Q: What does DFT (PBEsol) give for bulk diffusion of Ge in Ir (remark: the same calculation in r2SCAN missed its lab check)?
A: The migration energy of the Ge–vacancy pair on Ir sites is 2.32 eV.